Computed values

| formula | symmetry | functional | remark | E_f [eV/atom] |
|---|---|---|---|---|
| ScPb₂BiO₆ | Amm2, orthorhombic | DFT-PBEsol | - | -1.66 |
| YScInN₃ | P3m1, trigonal | DFT-r2SCAN | doubtful: it includes the strain energy of another functional's geometry | -1.36 |